| compound | space group | system | experiment | functional | result |
|---|---|---|---|---|---|
| trigonal vanadium(IV) selenide | #164 | - | a = 3.355, c = 6.134 Å (CdI2 type) | PBE+D3(BJ) | a 3.302 Å; c-axis lattice parameter 5.972 Å; mass density 6.150 g/cc; average nearest-neighbor distance 2.473 Å; average interlayer spacing 5.972 Å |
| orthorhombic W₂MoSi₆ | #69 | point defect Zr_W, 1 out of 6 | - | DFT-PBE | a 4.586 Å; b lattice parameter 7.954 Å; c-axis lattice parameter 13.76 Å; ⟨d_NN⟩ (dopant site, 10-fold coordination) 2.690 Å; ΔV/V (per-atom volumes) 2.197 % |